Computed values

Formula, Symmetry, System, Theory, Result
Ir₅Bi, "P-1, No. 2", -, DFT (r2SCAN), volume 18.3 Å³ per atom
Na₂Cd₁₂S₁₅, "P1, No. 1", -, r2SCAN+rVV10, volume 24.3 Å³ per atom
Sc₇Si₃, "P312, No. 149", -, DFT (r2SCAN), ΔEf -0.61 eV atom⁻¹
VNi₂Bi, "P6₃/mmc, No. 194", -, DFT (r2SCAN), calculated density 10.20 g/cm³; energy relative to the most stable decomposition products 347 meV per atom; E_coh 3.89 eV atom⁻¹; density of states at the Fermi level 0.67 per eV per atom
Mn₂HSBr, "I4mm, No. 107", -, hybrid DFT (HSE06), calculated band gap 1.98 eV
copper pyroarsenate, "Fdd2, No. 43", "double counting: following, kelvin: 600", "r2SCAN+DMFT at 600 K, paramagnetic", "band gap of the paramagnetic state from DMFT 4.0 eV; max. long-lived local moment mz (DMFT, PM phase) 0.89 Bohr magnetons; largest DMFT instantaneous local moment m_inst along the spin quantisation axis 0.95 Bohr magnetons"
V₄MnFe₃, "P4/mmm, No. 123", -, r2SCAN+DMFT at 600 K with a fixed double counting, "spectral weight on magnetic ions normalised to the total at the poorer edge of the DMFT energy gap, assigned 0 if there is no gap or a broad band sets it 0.00 %"
(011) YAlB₄ surface, "Pbam, No. 55", -, DFT (r2SCAN), WF 3.74 eV